Computed values

r2SCAN run on 4H-SiC (space group P6₃mc) in which V replaces 2.78% of the Si atoms (1.3×10²¹ cm⁻³), neutral impurity under periodic boundary conditions, cubic-like (k) site surrounded by 4 C, site-symmetry group m (C_s), cell held at the undoped r2SCAN lattice, without spin-orbit coupling (remark: not checked against measurements; another form is close in energy, and other methods may prefer it) finished: doping-induced valence band edge shift (aligned at the host cores) = -0.084 eV, remaining spectral weight at the top of the valence band = 92 %, projection of the VBM state onto V = 1.3 %, valence band edge spin splitting (minority minus majority) = 0.005 eV, doping-induced conduction band edge shift (aligned at the host cores) = -0.030 eV, CBM spectral weight = 75 %
TASK on r2SCAN geometries run on InAlP2 (P-4m2) doped with germanium to 6.8×10²⁰ cm⁻³ (6.25% of the indium sites), ordered alloy, periodic dopants in charge state q = 0, undoped lattice parameters from r2SCAN, w/o SOC (remark: not checked against measurements) finished: doping-induced valence band edge shift (aligned at the host cores) = -0.028 eV, remaining spectral weight at the top of the valence band = 98 %, projection of the VBM state onto Ge = 0.4 %, valence band edge spin splitting (minority minus majority) = 0.017 eV, doping-induced conduction band edge shift (aligned at the host cores) = -0.062 eV, CBM spectral weight = 96 %
TASK on r2SCAN+rVV10 geometries run on 2H-MoTe2:I (P63/mmc, [I] = 5.4×10²⁰ cm⁻³, 2.08% of Te sites), layered bulk, neutral dopants in a periodic supercell, undoped r2SCAN+rVV10 lattice parameters, without SOC (remark: not checked against measurements) finished: doping-induced valence band edge shift (aligned at the host cores) = -0.018 eV, remaining spectral weight at the top of the valence band = 99 %, projection of the VBM state onto I = 0.1 %, valence band edge spin splitting (minority minus majority) = 0.038 eV
TASK on r2SCAN geometries run on α-Ga2O3 (R-3c) with H at 2.08% of the O positions and a dopant density of 1.3 × 10²¹ /cm³, neutral dopants arranged periodically, fixed undoped r2SCAN cell, without spin-orbit interaction (remark: not checked against measurements) finished: doping-induced valence band edge shift (aligned at the host cores) = -0.039 eV, remaining spectral weight at the top of the valence band = 93 %, projection of the VBM state onto H = 0.1 %, doping-induced conduction band edge shift (aligned at the host cores) = 0.104 eV, CBM spectral weight = 95 %, hydrogen character of the conduction band edge = 1.1 %
TASK on r2SCAN geometries run on InAlP2 in space group P-4m2 doped to 1.4×10²¹ cm⁻³ with Si on the P sublattice (6.25% of sites), ordered alloy, periodic dopants in charge state q = 0, undoped lattice parameters from r2SCAN, w/o SOC (remark: not checked against measurements) finished: doping-induced valence band edge shift (aligned at the host cores) = 0.324 eV, remaining spectral weight at the top of the valence band = 78 %, projection of the VBM state onto Si = 12 %, doping-induced conduction band edge shift (aligned at the host cores) = 0.055 eV, CBM spectral weight = 99 %, silicon character of the conduction band edge = 1.4 %
LAK on r2SCAN+rVV10 geometries run on substitutionally N-doped HfS2 (P-3m1, 2.08% of S sites, 6.2×10²⁰ cm⁻³), layered bulk, neutral dopants in a periodic supercell, undoped r2SCAN+rVV10 lattice parameters, without SOC (remark: not checked against measurements) finished: doping-induced valence band edge shift (aligned at the host cores) = 0.010 eV, remaining spectral weight at the top of the valence band = 96 %, projection of the VBM state onto N = 0.3 %, doping-induced conduction band edge shift (aligned at the host cores) = 0.098 eV, CBM spectral weight = 95 %, nitrogen character of the conduction band edge = 0.3 %
LAK on r2SCAN geometries run on α-Ga2O3 (R-3c) with Si at 6.25% of the Ga positions and a dopant density of 2.6 × 10²¹ /cm³, neutral dopants arranged periodically, fixed undoped r2SCAN cell, without spin-orbit interaction (remark: not checked against measurements) finished: doping-induced valence band edge shift (aligned at the host cores) = -0.019 eV, remaining spectral weight at the top of the valence band = 91 %, projection of the VBM state onto Si = 0.1 %, doping-induced conduction band edge shift (aligned at the host cores) = -0.156 eV, CBM spectral weight = 99 %, silicon character of the conduction band edge = 2.1 %
TASK on r2SCAN geometries run on Si-site-doped SiGe (F-43m) with 7.3×10²⁰ Mg atoms per cm³ (3.12% of that sublattice), ordered alloy, periodic dopants in charge state q = 0, undoped lattice parameters from r2SCAN, w/o SOC (remark: not checked against measurements) finished: doping-induced valence band edge shift (aligned at the host cores) = 0.283 eV, remaining spectral weight at the top of the valence band = 77 %, projection of the VBM state onto Mg = 1.7 %, doping-induced conduction band edge shift (aligned at the host cores) = 0.076 eV, CBM spectral weight = 96 %, magnesium character of the conduction band edge = 0.2 %
LAK on r2SCAN geometries run on InAlP2:Cd (P-4m2, 12.5% of In sites, [Cd] = 1.4×10²¹ cm⁻³), ordered alloy, periodic dopants in charge state q = 0, undoped lattice parameters from r2SCAN, w/o SOC (remark: not checked against measurements) finished: doping-induced valence band edge shift (aligned at the host cores) = 0.166 eV, remaining spectral weight at the top of the valence band = 90 %, projection of the VBM state onto Cd = 5.9 %, doping-induced conduction band edge shift (aligned at the host cores) = 0.114 eV, CBM spectral weight = 99 %, cadmium character of the conduction band edge = 3.0 %
TASK on r2SCAN geometries run on InGaZnO4 (R3m) with Pb on 6.25% of the In sites (7.7×10²⁰ cm⁻³), crystal with Ga and Zn in separate layers, periodic array of neutral dopants, at the undoped r2SCAN lattice, no spin-orbit coupling (remark: not checked against measurements) finished: doping-induced valence band edge shift (aligned at the host cores) = 0.004 eV, remaining spectral weight at the top of the valence band = 99 %, projection of the VBM state onto Pb = 0.0 %, valence band edge spin splitting (minority minus majority) = 0.004 eV
LAK on r2SCAN geometries run on Sb-site-doped AlSb (F-43m) with 2.7×10²⁰ S atoms per cm³ (1.56% of that sublattice), neutral dopants in a periodic supercell, lattice constants fixed at the undoped r2SCAN+rVV10 values, without SOC (remark: not checked against measurements; its carriers are neither clearly free nor bound) finished: doping-induced valence band edge shift (aligned at the host cores) = -0.023 eV, remaining spectral weight at the top of the valence band = 97 %, projection of the VBM state onto S = 0.2 %
TASK on r2SCAN geometries run on 2H-CdSe (P6₃mc) with Br substituting for 1.39% of the Se, 2.4×10²⁰ cm⁻³, neutral dopants in a periodic supercell, lattice constants fixed at the undoped r2SCAN+rVV10 values, without SOC (remark: not checked against measurements) finished: doping-induced valence band edge shift (aligned at the host cores) = -0.021 eV, remaining spectral weight at the top of the valence band = 98 %, projection of the VBM state onto Br = 0.1 %, doping-induced conduction band edge shift (aligned at the host cores) = -0.038 eV, CBM spectral weight = 100 %, bromine character of the conduction band edge = 0.4 %
HSE06 on r2SCAN geometries run on MgZnO2(Pmc21):H_O 6.25%, 2.6×10²¹ cm⁻³, ordered alloy, periodic array of neutral dopants, site beside 2 Mg and 2 Zn, at the undoped r2SCAN lattice, site symmetry m, no spin-orbit coupling (remark: not checked against measurements; another form is close in energy, and other methods may prefer it) finished: doping-induced valence band edge shift (aligned at the host cores) = -0.149 eV, remaining spectral weight at the top of the valence band = 80 %, projection of the VBM state onto H = 0.0 %, doping-induced conduction band edge shift (aligned at the host cores) = 0.163 eV, CBM spectral weight = 91 %, hydrogen character of the conduction band edge = 5.7 %
LAK on r2SCAN geometries run on CdTe (F-43m) with P on 3.12% of the Te sites (4.5×10²⁰ cm⁻³), periodic array of neutral dopants, at the undoped r2SCAN+rVV10 lattice, no spin-orbit coupling (remark: not checked against measurements) finished: doping-induced valence band edge shift (aligned at the host cores) = 0.050 eV, remaining spectral weight at the top of the valence band = 97 %, projection of the VBM state onto P = 3.9 %, doping-induced conduction band edge shift (aligned at the host cores) = 0.021 eV, CBM spectral weight = 100 %, phosphorus character of the conduction band edge = 1.5 %
TASK on r2SCAN geometries run on GaSb (F-43m) with Zn on 6.25% of the Ga sites (1.1×10²¹ cm⁻³), periodic array of neutral dopants, at the undoped r2SCAN+rVV10 lattice, no spin-orbit coupling (remark: not checked against measurements) finished: doping-induced valence band edge shift (aligned at the host cores) = 0.130 eV, remaining spectral weight at the top of the valence band = 98 %, projection of the VBM state onto Zn = 2.0 %, doping-induced conduction band edge shift (aligned at the host cores) = 0.146 eV, CBM spectral weight = 96 %, zinc character of the conduction band edge = 1.3 %
r2SCAN run on ZnO:Hf (P63mc, [Hf] = 2.6×10²¹ cm⁻³, 6.25% of Zn sites), regular array of uncharged dopant atoms, r2SCAN-optimized cell of the undoped host, site point group 3m, spin-orbit effects omitted (remark: not checked against measurements; another form is close in energy, and other methods may prefer it) finished: doping-induced valence band edge shift (aligned at the host cores) = 0.002 eV, remaining spectral weight at the top of the valence band = 64 %, projection of the VBM state onto Hf = 0.1 %, doping-induced conduction band edge shift (aligned at the host cores) = -0.160 eV, CBM spectral weight = 94 %, hafnium character of the conduction band edge = 2.6 %
LAK on r2SCAN geometries run on F-43m phase of AlSb with Te-for-Sb substitution at 6.25% of the Sb positions (doping level 1.1×10²¹ cm⁻³), neutral dopants in a periodic supercell, lattice constants fixed at the undoped r2SCAN+rVV10 values, without SOC (remark: not checked against measurements) finished: doping-induced valence band edge shift (aligned at the host cores) = -0.109 eV, remaining spectral weight at the top of the valence band = 97 %, projection of the VBM state onto Te = 2.6 %, doping-induced conduction band edge shift (aligned at the host cores) = -0.085 eV, CBM spectral weight = 93 %, tellurium character of the conduction band edge = 6.6 %
TASK on r2SCAN geometries run on germanium-doped c-BN (F-43m) (Ge on 6.25% of B sites, 5.3×10²¹ Ge atoms per cm³), neutral dopants arranged periodically, fixed undoped r2SCAN cell, without spin-orbit interaction (remark: not checked against measurements) finished: doping-induced valence band edge shift (aligned at the host cores) = -0.134 eV, remaining spectral weight at the top of the valence band = 96 %, projection of the VBM state onto Ge = 1.8 %, doping-induced conduction band edge shift (aligned at the host cores) = -0.499 eV, CBM spectral weight = 97 %, germanium character of the conduction band edge = 16 %
r2SCAN run on ZnO:P (P63mc, [P] = 2.6×10²¹ cm⁻³, 6.25% of Zn sites), dopants neutral and periodically arranged, cell fixed at undoped r2SCAN, Wyckoff site symmetry m, no SOC (remark: not checked against measurements) finished: doping-induced valence band edge shift (aligned at the host cores) = -0.035 eV, remaining spectral weight at the top of the valence band = 63 %, projection of the VBM state onto P = 0.5 %, doping-induced conduction band edge shift (aligned at the host cores) = 0.564 eV, CBM spectral weight = 67 %, phosphorus character of the conduction band edge = 12 %
LAK on r2SCAN geometries run on GaN:Sc (P63mc, [Sc] = 2.7×10²¹ cm⁻³, 6.25% of Ga sites), neutral dopants arranged periodically, fixed undoped r2SCAN cell, without spin-orbit interaction (remark: not checked against measurements) finished: doping-induced valence band edge shift (aligned at the host cores) = -0.095 eV, remaining spectral weight at the top of the valence band = 91 %, projection of the VBM state onto Sc = 1.0 %, doping-induced conduction band edge shift (aligned at the host cores) = 0.107 eV, CBM spectral weight = 96 %, scandium character of the conduction band edge = 0.8 %
TASK on r2SCAN geometries run on GaAlAs2 (P-4m2) doped with carbon to 3.4×10²⁰ cm⁻³ (1.56% of the arsenic sites), ordered alloy, periodic dopants in charge state q = 0, undoped lattice parameters from r2SCAN, w/o SOC (remark: not checked against measurements) finished: doping-induced valence band edge shift (aligned at the host cores) = 0.032 eV, remaining spectral weight at the top of the valence band = 99 %, projection of the VBM state onto C = 1.0 %, doping-induced conduction band edge shift (aligned at the host cores) = 0.009 eV, CBM spectral weight = 98 %, carbon character of the conduction band edge = 1.1 %
TASK on r2SCAN geometries run on InAlP2 (P-4m2) with Be on 12.5% of the Al sites (1.4×10²¹ cm⁻³), ordered alloy, periodic array of neutral dopants, at the undoped r2SCAN lattice, no spin-orbit coupling (remark: not checked against measurements) finished: doping-induced valence band edge shift (aligned at the host cores) = 0.146 eV, remaining spectral weight at the top of the valence band = 99 %, projection of the VBM state onto Be = 0.8 %, doping-induced conduction band edge shift (aligned at the host cores) = 0.137 eV, CBM spectral weight = 100 %, beryllium character of the conduction band edge = 1.2 %
LAK on r2SCAN geometries run on GaN (P63mc) with F on 6.25% of the N sites (2.7×10²¹ cm⁻³), periodic array of neutral dopants, at the undoped r2SCAN lattice, site symmetry m, no spin-orbit coupling (remark: not checked against measurements; another form is close in energy, and other methods may prefer it) finished: doping-induced valence band edge shift (aligned at the host cores) = -0.133 eV, remaining spectral weight at the top of the valence band = 82 %, projection of the VBM state onto F = 0.5 %
r2SCAN run on In-site-doped InAs (F-43m) with 2.8×10²⁰ Tl atoms per cm³ (1.56% of that sublattice), neutral dopants in a periodic supercell, lattice constants fixed at the undoped r2SCAN+rVV10 values, without SOC (remark: not checked against measurements) finished: doping-induced valence band edge shift (aligned at the host cores) = 0.007 eV, remaining spectral weight at the top of the valence band = 100 %, projection of the VBM state onto Tl = 0.5 %, doping-induced conduction band edge shift (aligned at the host cores) = -0.019 eV, CBM spectral weight = 100 %, thallium character of the conduction band edge = 1.2 %